Nb5Cr [#123] by r2SCAN -> V/N 16.9 Å³ per atom
NbRu3O8 [#12], external pressure of 5 GPa by r2SCAN -> lattice parameter along the a axis 9.141 Å, lattice constant b 6.097 Å, cell parameter along the c axis 4.587 Å, theoretical density 6.810 g/cc, average nearest-neighbor distance 1.953 Å, shortest bond length from Nb to its first coordination sphere 1.970 Å
TiPt2Si6 [P-3m1] by HSE12s -> calculated VBM–CBM gap 0.00 eV
Ca3Fe2O5I2 [I4/mmm] by r2SCAN -> net spin moment 0.79 Bohr magnetons per atom